{"compound": "trigonal Cd3ZnS4", "space_group": "P3m1", "method": "r2SCAN meta-GGA", "mean atomic volume [Å^3/atom]": 23.9}
{"compound": "trigonal InAl3N4", "space_group": "P3m1", "method": "r2SCAN meta-GGA", "mean atomic volume [Å^3/atom]": 11.6}
{"compound": "orthorhombic CaSn4S5", "space_group": "Immm", "method": "HSE06 hybrid DFT", "E_form [eV per atom]": -0.73}
{"compound": "orthorhombic In2O3", "space_group": "Pbcn", "system": "+4.5% biaxial strain in the (001) plane, other dimensions held", "method": "r2SCAN meta-GGA", "energy relative to the unstrained structure [meV per atom]": 58.62, "direction-averaged in-plane stress σ_ip (positive for tension) [GPa]": 15.23}
{"compound": "tetragonal TaZnAl2", "space_group": "I-4m2", "method": "LAK", "N(E) within ~0.2 eV of E_F [states/eV per atom]": 0.305, "⟨v_F⟩ [10⁵ m/s]": 6.294}
{"compound": "rhombohedral TiHfN2", "space_group": "R-3m", "method": "r2SCAN+SOC", "N(E) within ~0.2 eV of E_F [states/eV per atom]": 0.392, "⟨v_F⟩ [10⁵ m/s]": 6.417}
{"compound": "trigonal PdAuIn2", "space_group": "P-3m1", "system": "+1.5% biaxial strain in the (0001) plane", "method": "r2SCAN meta-GGA", "mean atomic volume [Å^3/atom]": 21.7}
{"compound": "orthorhombic YAlO3", "space_group": "Imma", "system": "-2% uniaxial strain along [100]", "method": "HSE06 hybrid DFT", "theoretical energy gap [eV]": 6.00}
{"compound": "monoclinic K2NaRbAg2Bi2", "space_group": "Pm", "method": "WC", "theoretical energy gap [eV]": 0.59}
{"compound": "trigonal Mg2Zn2S3Se", "space_group": "P3m1", "system": "-1% uniaxial strain along [11-20]", "method": "r2SCAN meta-GGA", "static ε_r": 7.7}
{"compound": "orthorhombic Zn2Cd3Se2Te3", "space_group": "Imm2", "system": "at 2 GPa", "method": "r2SCAN meta-GGA", "theoretical lowest direct bandgap [eV]": 1.157}
{"compound": "MgTe", "space_group": "R-3m", "system": "+0.5% biaxial strain in the (0001) plane", "lab value": "unstrained MgTe (phase not stated): band gap = 3.49 eV", "method": "HSE06+D3(BJ)", "theoretical energy gap [eV]": 2.45}
{"compound": "cubic SrCaRuH6", "space_group": "F-43m", "method": "PET-MAD-S 1.6+D3(BJ) (machine-learned potential)", "transverse elastic wave velocity in the polycrystal [km s⁻¹]": 3.215, "Debye temperature Θ_D from the average sound velocity [K]": 475.8}
{"compound": "monoclinic MoIr5", "space_group": "P2/m", "method": "HSE06 hybrid DFT", "theoretical energy gap [eV]": 0.00}
{"compound": "tetragonal HfPS", "space_group": "P4/nmm", "method": "DFT (PBEsol)", "N(E) within ~0.2 eV of E_F [states/eV per atom]": 0.285, "G_VRH [GPa]": 60.94, "polycrystalline Young's modulus (Hill) [GPa]": 159.0, "c11 [GPa]": 189.1, "c12 [GPa]": 109.5, "c13 [GPa]": 103.2}
{"compound": "monoclinic Ta2WO8", "space_group": "Cm", "method": "r2SCAN meta-GGA", "ρ [g/cm^3]": 7.357, "average nearest-neighbour interatomic distance [Å]": 1.872, "unit cell dimension a [Å]": 20.61, "unit-cell edge length b [Å]": 3.794, "lattice parameter β (conventional cell) [degrees]": 90.24, "average distance from the Ta site to its 5 nearest neighbors [Å]": 1.949}